{"compound": "amorphous InGaZnO4 with a low mass density of 5.24 g cm⁻³", "system": "Ga atom (bonded to 4 O at 1.81 to 1.90 Å), non-defective cell, melt-quench realization 1", "method": "r2SCAN with semicore states", "remark": "such values missed their lab check; a learned potential made the glass", "quadrupole coupling C_Q of ⁷¹Ga [MHz]": 31.1}